ωB97M-V/SMD//B3LYP-D4 predicts that acid hydrolysis of the B-O bond in B(OH)F-OSi(OH)3 (a borosilicate glass cluster model) with H3O⁺ in aqueous solution (plus 3 explicit H2O, etchant conc. 1 M, proceeding associatively) (remark: this method missed its lab check; probably too high, as the hydronium must stay beside the bond) has an electronic complexation energy (reactant complex minus separated reactants) of -45.1 kJ mol⁻¹, a relative electronic energy of TS1 (B–O bond forming, separated reactants = 0) of -32.3 kJ mol⁻¹, an electronic energy of formation of the first intermediate (adduct) from the isolated reactants of -52.0 kJ mol⁻¹, a TS2 electronic energy (2 × H transfer, vs. free reactants) of -17.0 kJ mol⁻¹, an electronic energy ΔE of intermediate 2 (adduct) referenced to the free reactants of -21.9 kJ mol⁻¹ and an E_elec(TS3, B–O cleavage) − ΣE_elec(isolated reactants) of -18.4 kJ mol⁻¹.